DFT results

Within r2SCAN meta-GGA, Sr3CuPtO6 [C2/c, No. 15] is found to have a largest sphere-integrated spin magnetisation of 0.63 μ_B.
Within r2SCAN+U, Ba4YNp3O12 [C2/m, No. 12] is found to have a largest sphere-integrated spin magnetisation of 2.56 μ_B.
MnFeAl2 [I4/mmm] was studied in r2SCAN meta-GGA, where its largest sphere-integrated spin magnetisation equals 3.24 μ_B.
Within r2SCAN+rVV10, Y2N [P-3m1] is found to have a largest sphere-integrated spin magnetisation of 0.13 μ_B.
RuOClF [Imm2] was studied in r2SCAN+rVV10, where its largest sphere-integrated spin magnetisation equals 0.57 μ_B.
Within r2SCAN meta-GGA, RuRh4Pt7 [P-3m1, No. 164] is found to have a largest sphere-integrated spin magnetisation of 0.40 μ_B.
Rb3Bi2USe6 [C2/m, No. 12] was studied in r2SCAN+rVV10, where its largest sphere-integrated spin magnetisation equals 2.70 μ_B.
K2CoSe2 [Ibam, No. 72] was studied in r2SCAN+rVV10, where its largest sphere-integrated spin magnetisation equals 2.28 μ_B.
MoCr4Pt [F-43m, No. 216] was studied in r2SCAN meta-GGA, where its largest sphere-integrated spin magnetisation equals 0.78 μ_B, its mean spin-splitting energy over the uppermost 1 eV of the occupied bands equals 0.142 eV, its mean spin splitting ⟨ΔEs⟩ of the empty bands (lowest 1 eV) equals 0.16 eV, its maximum spin polarisation of the current equals 17 % and its relative energy of the lowest-lying non-altermagnetic spin structure (lowest altermagnet taken as zero) equals 3.7 meV per magnetic atom.
Sr4Cu2WMoO12 [P4/m, No. 83] was studied in r2SCAN+U, where its largest sphere-integrated spin magnetisation equals 0.73 μ_B.
BaGdAuSe3 [Cmcm, No. 63] was studied in r2SCAN+rVV10, where its largest sphere-integrated spin magnetisation equals 6.98 μ_B and its relative energy of the lowest-lying non-altermagnetic spin structure (lowest altermagnet taken as zero) equals -0.3 meV per magnetic atom.
BaLa4Cu5O12 [P4/m, No. 83] was studied in r2SCAN+U, where its largest sphere-integrated spin magnetisation equals 0.58 μ_B.
NiTeO2 [R-3m, No. 166] was studied in r2SCAN+U, where its largest sphere-integrated spin magnetisation equals 1.69 μ_B.
Within r2SCAN+rVV10, MnC10O2N8H8 [P-1] is found to have a largest sphere-integrated spin magnetisation of 4.11 μ_B.
Within r2SCAN+U, CrF3 [Pm-3m, No. 221] is found to have a largest sphere-integrated spin magnetisation of 2.39 μ_B. When CrF3 (rhombohedral VF3 type, R-3c) is measured, the ordered moment is 3 μB (for Cr, neutron diffraction).
Na2MnF5 [P21/c] was studied in r2SCAN+U, where its largest sphere-integrated spin magnetisation equals 3.29 μ_B, its mean spin-splitting energy over the uppermost 1 eV of the occupied bands equals 0.003 eV, its mean spin splitting ⟨ΔEs⟩ of the empty bands (lowest 1 eV) equals 0.00 eV and its relative energy of the lowest-lying non-altermagnetic spin structure (lowest altermagnet taken as zero) equals 0.0 meV per magnetic atom.